According to r²SCAN+rVV10, B1 PbS has a net magnetization of 0.00 Bohr magnetons per atom. At the r²SCAN+U+rVV10 level, the (11-2) surface of triclinic Ni2LaSbO6 [#2] shows a surface energy σ of 1.26 J/m^2. At the HSE06 hybrid DFT level, orthorhombic MoMgTeO6 [#18] shows a calculated band gap Eg of 4.19 eV. At the HSE06, as a correction to r²SCAN+rVV10 level, the (011) surface of orthorhombic In2BaTe2S2 [#66] shows an IP (HSE06) of 6.22 eV and a hybrid-functional (HSE06) electron affinity at the most stable facet of 3.73 eV. At the r2SCAN meta-GGA level, the (11-22) surface of Zr5Sn3O [P63/mcm] shows a r²SCAN adsorption energy E_ads of molecularly adsorbed H2 of -0.56 eV. At the r²SCAN+rVV10 level, In4AsP3 [P-43m] shows a ρ of 4.98 g/cm^3, a signed distance to the hull of all other phases (positive above) of 4 meV per atom and a cohesive energy (E_coh) of 3.39 eV per atom. According to HSE06, as a correction to r²SCAN, the (0001) surface of rhombohedral Bi2Te3 [#166] has an IP (HSE06) of 5.53 eV and an electron affinity χ calculated with HSE06 of 4.49 eV. As measured, Bi2Te3 (R-3m) has an ionisation energy of 5.3 eV (photoemission threshold) and an electron affinity of 5.2 eV. According to DD-RSH-CAM, cubic MgS [#216] has a calculated band gap Eg of 5.60 eV.